Computed values

compound, space group, case, theory, remark, result
polar orthorhombic (Pca21) Hf0.5Zr0.5O2 with Mg on 6.25% of the cation sites and Ta on 12.5% of the cation sites, -, "0 GPa, one Hf13Zr13Ta4Mg2O64 quasirandom supercell, spatially uniform +P to −P switching, cross-plane oxygen motion through Pbcm", r²SCAN, not checked against measurements, "energy barrier for polarization reversal 165.1 meV per formula unit; energy of the polarization-reversed state with respect to the starting state, for a fixed dopant arrangement 3.9 meV per formula unit; c-axis spontaneous polarization, half the polarization change on switching 71.3 μC/cm2"
galena (lead(II) sulfide), -, "Bi-on-S substitution (BiS), best-case growth conditions for incorporation, μ_Bi = 0 eV and μ_S = -1.34 eV with the elemental standard states as zero", r2SCAN+rVV10 with HSE06 band edges, not checked against measurements, formation energy at the VBM for charge state +3 1.62 eV; formation energy at the VBM for charge state -1 1.49 eV; formation energy (EF = Eg/2) 1.09 eV
"layered hexagonal GaN co-doped with 8.33 cat% Ca and 8.33 cat% Si, held flat", -, "epitaxially strained to the (0001) plane of the wurtzite phase at 0% biaxial strain, single Ga40Ca4Si4N48 SQS", r2SCAN+rVV10, not checked against measurements, a 3.201 Å; cell parameter c 5.051 Å
ZrSiO4, I41/amd, "vacancy of Zr next to interstitial H, charge -1, atom: Zr with 7 O at 1.98 to 2.24 Å, 3.6 Å from the defect", r²SCAN, -, net Bader charge on Zr in the ground state 2.73 e; Zr Bader charge variation ΔQ with respect to the perfect lattice -0.02 e
a single Ta adatom on Fe(100), -, -, RPBE, -, "shortest adatom–Fe bond length at the saddle point of the hop with the lowest activation energy 2.22 Å; adatom height at the transition state of the easiest hop, relative to the clean surface's outermost atom 1.10 Å; QTAIM (Bader) charge at the saddle point of the lowest-barrier hop 0.41 e; magnitude of the adatom's Hirshfeld spin moment at the transition state of the lowest-barrier hop 0.94 μ_B"
in-plane S_Se + V_Se pair in a suspended 2H-WSe2 monolayer, -, -, r2SCAN+rVV10 + spin-orbit coupling, such values missed their lab check, charge-state transition level (0/−) referenced to the VBM 1.27 eV; charge-state transition level (0/−) under the CBM 0.14 eV; vacuum-aligned ε(0/-1) -3.82 eV
tetragonal SrTiO3, I4/mcm, "Pd on Ti's site, net spin 0 μB at charge 0 and 1 μB at charge -1", r²SCAN, depends on the cell's size; may include a distortion of the host itself, ΔQ in the one-dimensional configuration coordinate diagram (0/-1) 1.88 amu^½ Å; ΔR_max between charge states 0 and -1 0.17 Å
Al0.67Sc0.33N in the NaCl (B1) structure containing 2.08% magnesium and 2.08% silicon on the metal sites, -, "zero pressure, one Al30Sc16SiMgN48 SQS", r2SCAN+rVV10, this method missed its lab check, ΔE relative to wurtzite 107.5 meV per formula unit
amorphous Ga-Zn oxide (Ga:Zn = 1:1), -, "Zn atom (bonded to 4 O; 2.96 Å from the defect) at an O vacancy (charge +2; the missing O was bonded to 2 Ga and 1 Zn; nearest metals Ga at 1.6 Å, Ga at 2.0 Å, Zn at 2.0 Å, Zn at 3.0 Å and Zn at 3.4 Å)", HSE06 on r2SCAN geometries, such values missed their lab check; a learned potential made the glass; includes a lasting rearrangement of the glass, C_Q(⁶⁷Zn) 20.9 MHz
"aqueous cleavage of the Si-H bond of Si-H at a corner of a ten-atom cage cut from silicon and capped with H, as on a (111) face (a cluster model of silicon) by water (helped by H3PO4)", -, "plus 3 explicit H2O, etchant conc. 1 M, proceeding associatively", ωB97M-V/SMD//B3LYP-D4, "this method missed its lab check; in ωB97M-V/SMD it lies below a neighboring minimum, so is no barrier from that side", activation free energy ΔG‡ from the isolated reactants to TS1 at 25 °C (H transfer with formation of the Si-O bond) 147.8 kJ mol⁻¹
non-crystalline In-Zn oxide of metal composition In:Zn = 2:1, -, "O atom (bonded to 3 In at 2.04 to 2.15 Å), pristine, quenched model 3", HSE06 on r2SCAN geometries, such values missed their lab check; a learned potential made the glass, ¹⁷O NMR quadrupolar coupling parameter C_Q 2.94 MHz
zinc-blende Ge0.5Si0.5, -, "Fe-on-Si substitution (FeSi), ordered model, q = -2, spin moment 4 μB", r2SCAN + T-matrix, "not checked against measurements; leaves out scattering by the defect's spin or reorientation; the real, disordered material conducts heat much less well", "f_res,min from the phonon scattering phase shifts, sharp or broad resonance 2.2 THz"
interfacial P replacing Ni in the CSL-matched interface of NiAl(110) with a two-layer graphene stack, -, "1 solute atom/1.04 nm², supercell matching 9:20 surface cells, rotation θ = 30°, ε(graphene) = 0.8%, -1.2%", r2SCAN+rVV10, "not checked against measurements; an idealized interface, with no sites tried inside the graphene", "segregation energy at the most stable site, relative to a substitutional site in bulk NiAl (negative = favorable segregation) -1.91 eV"
low-density a-InGaZnO4 model with ρ = 5.53 g·cm⁻³, -, "O atom (neighbours Zn at 1.95 Å (which has 4 O), Zn at 1.96 Å (5 O), In at 2.21 Å (6 O), In at 2.28 Å (6 O)), non-defective cell, melt-quench realization 8, spectrum broadened by 1 eV, photon energies calibrated using the experimental ZnO peak", LAK with a full core hole on r2SCAN geometries, not checked against measurements; a learned potential made the glass, "σ_peak (O K-edge absorption, 1st of 2 peaks) 0.97 Mb; cross section at the 2nd of 2 maxima in the O K-edge NEXAFS 0.70 Mb"
amorphous In-Ga-Zn oxide (In:Ga:Zn = 2:1:3), -, "Zn atom (bonded to 4 O; 2.82 Å from the defect) at interstitial H (charge -1; as a hydroxyl; nearest metals Zn at 2.3 Å, Zn at 2.3 Å, Zn at 2.5 Å, Zn at 2.6 Å and Zn at 2.8 Å)", r²SCAN, "not checked against measurements; a learned potential made the glass; metals trap two of the electrons, and in HSE06 such forms are almost never as stable as charge +1; includes a lasting rearrangement of the glass; without the cell's charged background, about 0.2 eV higher per unit of positive charge; with the core hole its sign may differ", initial-state Zn 1s core-level binding energy shift relative to the Zn average in the defect-free film -0.31 eV; initial-state chemical shift of the Zn 1s XPS binding energy from the same atom's defect-free value -0.01 eV
lone Pd ad-atom on W(100), -, -, transition-state theory on RPBE with r2SCAN+rVV10's prefactor, the same calculation in r2SCAN+rVV10 missed its lab check on barriers, hop frequency per pathway in the easiest direction at 25 °C 130 s⁻¹; hop frequency per pathway in the easiest direction at 100 °C 14000 s⁻¹; hop frequency per pathway in the easiest direction at 250 °C 3.1e+06 s⁻¹; hop frequency per pathway in the easiest direction at 400 °C 6e+07 s⁻¹